Calculated properties

[TASK] regular O atom (as a self-trapping site) near the interface of amorphous Al2O3 on amorphous InGaZn4O7, a-Al₂O₃ side, 1.8 Å from interface 1, site with 2 Al nearest neighbors (remark: one site in one model; shallow levels aren't counted): stable defect charge from VBM to CBM of amorphous InGaZn₄O₇ = 0.00 e